{"formula": "amorphous SiO2 with 4.1 OH per nm²", "case": "reaction O-H* + MoCl5 → O-MoCl4* + HCl at a full inhibitor layer of (dimethylamino)trimethylsilane (bound by SiMe3(NMe2) + H* → SiC3H9* + C2H7N; 2.8 per nm²), 1.45 nm² cell, gas at 10 Pa", "xc": "transition-state theory on rev-vdW-DF2//r2SCAN+rVV10", "remark": "not checked against measurements; an unconfirmed saddle; one patch of a glass that a learned potential made; the slab has a lower form; with estimated vibrations", "lg(k/s⁻¹) for the reaction starting from the adsorbed state, 400 °C": -5.3}
{"formula": "InGaZnO4 in the amorphous phase", "case": "O atom (bonded to 1 In, 1 Ga and 1 Zn; 1.59 Å from the defect) at an O vacancy holding two H (charge +2; as one H on metal and a hydroxyl; the missing O was bonded to 2 In, 1 Ga and 1 Zn; nearest metals Ga at 2.0 Å, In at 2.2 Å, Zn at 2.5 Å, In at 2.5 Å and Zn at 3.2 Å)", "xc": "r²SCAN", "remark": "such values missed their lab check; a learned potential made the glass; the sign means little, as η is near 1", "¹⁷O C_Q [MHz]": -3.69, "η (EFG)": 1}